First-principles data

We ran rVV10 on 2H-WTe2 (space group P63/mmc) and found that its theoretical band gap is 0.72 eV. Measurements on WTe2 (1T', 6-layer polytype) find a band gap of 0.06 eV (quantum spin Hall monolayer on bilayer graphene/6H-SiC, ARPES). When a (0 1 0)-oriented Cd3SSeTe surface (space group Imm2) (thickness t = 6.6 Å) is calculated with PBE, the theoretical band gap is 1.22 eV. When a (10-10)-oriented slab of GeTe (around 7 angstroms thick, outermost tellurium swapped out for sulfur) is calculated with PBE, the theoretical band gap is 0.16 eV. We ran PBE0@PBE on the (11-20) surface plane of ordered Mg<sub>0.5</sub>Zn<sub>0.5</sub>Te (space group P3m1) (thickness t = 11.2 Å) and found that its theoretical band gap is 3.46 eV. We ran PBEsol on the (001) surface plane of Hg<sub>2</sub>P<sub>3</sub>Cl (space group C2/c) (thickness t = 11.2 Å) and found that its theoretical band gap is 0.34 eV. When a (100)-oriented slab of MoO<sub>2</sub> (around 9 angstroms thick, outermost oxygen swapped out for sulfur) is calculated with PBEsol, the theoretical band gap is 0.00 eV. When ordered Ge<sub>0.25</sub>Si<sub>0.75</sub>O<sub>2</sub> (space group Pmmm) is calculated with PBE, the theoretical band gap is 3.66 eV. When the (001) surface plane of ordered Hf<sub>0.5</sub>Ti<sub>0.5</sub>O<sub>2</sub> (space group P2/c) (thickness t = 5.1 Å) is calculated with HSE06, the theoretical band gap is 4.52 eV. As measured, Hf0.5Ti0.5O2 (orthorhombic, Pbcn) has an optical gap of 3.42 eV (film, as deposited, indirect allowed transition, XPS Hf:Ti 0.48:0.52, optical absorption).